{"compound": "tetragonal LiAgPb₂Te₂F₂", "space_group": "#115", "method": "DFT (PBEsol)", "lattice parameter a [angstrom]": 4.249, "length of lattice vector c [angstrom]": 9.559, "density ρ [g cm⁻³]": 7.914, "mean NN distance [angstrom]": 2.683}
{"compound": "hexagonal InB₂N₃", "space_group": "#176", "system": "at 1 GPa", "method": "rVV10", "conduction-band effective mass [m_0]": 0.30}
{"compound": "rhombohedral intermetallic ZrNbFe₃Co", "space_group": "#160", "method": "DFT (PBEsol)", "V/N [Å³ per atom]": 13}
{"compound": "rhombohedral ordered Cd₀.₂₅Hg₀.₇₅S", "space_group": "#160", "method": "Stillinger-Weber (force field)", "elastic stiffness coefficient c44 [GPa]": 25.09, "VRH Poisson's ratio": 0.316, "vL (polycrystal) [km/s]": 3.859, "polycrystalline shear wave velocity [km/s]": 2.003, "θD from the mean sound velocity [K]": 228.0}
{"compound": "orthorhombic Zr₂Fe₂Ir₄CoNi₃Ga₄", "space_group": "#42", "method": "mBEEF", "magnetization M [Bohr magnetons per atom]": 0.5}
{"compound": "Sc2MnAg", "space_group": "P4/mmm", "method": "DFT (PBEsol)", "enthalpy of formation [eV per atom]": -0.1}
{"compound": "hexagonal strontium gold arsenide SrAuAs", "space_group": "#187", "method": "DFT (r2SCAN)", "bulk elastic modulus [GPa]": 63}
{"compound": "tetragonal intermetallic MgPd₅Sn", "space_group": "#123", "method": "BLYP", "enthalpy of formation [eV per atom]": -0.5}
{"compound": "Mo2Au", "space_group": "I4/mmm", "system": "at 15 GPa", "method": "LAK", "density of states within about 0.2 eV of the Fermi energy [states/eV per atom]": 0.614, "avg. Fermi velocity vF [10⁵ m/s]": 6.082}
{"compound": "NbN", "space_group": "Fm-3m", "system": "at 1.5 GPa", "method": "RPA@r²SCAN", "enthalpy difference with respect to the P63/mmc structure [meV/atom]": -36.24}
{"compound": "orthorhombic calcium gallium fluoride CaGaF₅", "space_group": "#71", "method": "DFT (PBEsol)", "enthalpy of formation [eV per atom]": -3.2}
{"compound": "rhombohedral zinc lanthanum bismuth oxide Zn₂LaBiO₆", "space_group": "#148", "method": "hybrid DFT (HSE06)", "enthalpy of formation [eV per atom]": -1.8}
{"compound": "trigonal VPt₃Se₆Te₂", "space_group": "#156", "system": "+2% uniaxial strain along [11-20]", "method": "r²SCAN+D3(BJ)", "strain averaged over the two transverse directions [%]": -0.859}
{"compound": "tetragonal Sc₄CGa₂", "space_group": "#139", "system": "on the lattice of Y4CGa2", "method": "DFT-LDA", "remark": "doubtful: the average over energy may be far from the value at the Fermi level itself, and can even change the other way", "density of states within about 0.2 eV of the Fermi energy [states/eV per atom]": 0.315}
{"compound": "Mo3Al", "space_group": "Fm-3m", "system": "on the lattice of Fe3Al", "method": "optB88-vdW", "density of states within about 0.2 eV of the Fermi energy [states/eV per atom]": 0.510, "avg. Fermi velocity vF [10⁵ m/s]": 6.403}
{"compound": "TaCrIr6", "space_group": "P4/mmm", "method": "SevenNet-l3i5 (machine-learned potential)", "lowest optical phonon frequency at Γ (imaginary shown as negative) [cm⁻¹]": 77.25}